Computed values

- GaInTe2 (space group No. 123): PBE density of states within about 0.2 eV of the Fermi level 0.473 states/eV per atom
- Ni3PdSi2Ti2 (space group No. 25): SCAN density of states within about 0.2 eV of the Fermi level 0.513 states/eV per atom
- Au2Sc (space group No. 191), at 3 GPa: WC density of states within about 0.2 eV of the Fermi level 0.792 states/eV per atom, mean Fermi velocity 4.294 10⁵ m/s
- CdCu (space group No. 38), on the lattice of AuCu: PBEsol density of states within about 0.2 eV of the Fermi level 0.301 states/eV per atom, mean Fermi velocity 12.45 10⁵ m/s
- Ti4Si3Ge (space group P2/m): revPBE density of states within about 0.2 eV of the Fermi level 0.555 states/eV per atom
- B1 CGe, +1.5% biaxial strain in the (001) plane: LDA density of states within about 0.2 eV of the Fermi level 0.437 states/eV per atom, mean Fermi velocity 6.861 10⁵ m/s, energy relative to the unstrained cell 4.561 meV/atom, mean in-plane stress, positive in tension 4.817 GPa
- Pt (space group No. 229): MS2 density of states within about 0.2 eV of the Fermi level 0.884 states/eV per atom, mean Fermi velocity 7.408 10⁵ m/s, energy relative to the fcc structure 100.0 meV/atom
- cubic perovskite LaO3Ti: r2SCAN+rVV10 density of states within about 0.2 eV of the Fermi level 0.401 states/eV per atom
- CdHgTe2 (space group No. 123): PBE density of states within about 0.2 eV of the Fermi level 0.491 states/eV per atom, mean Fermi velocity 6.265 10⁵ m/s
- MnCoNi (space group P3m1): r2SCAN density of states within about 0.2 eV of the Fermi level 0.902 states/eV per atom, mean Fermi velocity 3.129 10⁵ m/s, spin polarisation near the Fermi level -70.55 %, largest spin moment on one atom 3.519 μB
- AsNb2P (space group No. 44), +4.5% shear strain between [010] and [100]: rSCAN (remark: doubtful) density of states within about 0.2 eV of the Fermi level 0.155 states/eV per atom, mean Fermi velocity 3.203 10⁵ m/s
- NiCuAl2 (space group P2/m), +0.5% biaxial strain in the (001) plane: WC density of states within about 0.2 eV of the Fermi level 0.364 states/eV per atom, mean Fermi velocity 6.663 10⁵ m/s
- GeSi2Sn (space group No. 160), -1.2% biaxial strain in the (0001) plane: PBEsol density of states within about 0.2 eV of the Fermi level 0.098 states/eV per atom, energy relative to the unstrained cell 3.456 meV/atom, mean in-plane stress, positive in tension -1.849 GPa
- Au2Ge2Te5 (space group No. 164): r2SCAN (remark: doubtful) density of states within about 0.2 eV of the Fermi level 0.390 states/eV per atom
- CoPt2NiSi4 (space group Pm): MS2 density of states within about 0.2 eV of the Fermi level 0.289 states/eV per atom
- Nb3TaCN2 (space group I4mm), at 6 GPa: AM05 density of states within about 0.2 eV of the Fermi level 0.443 states/eV per atom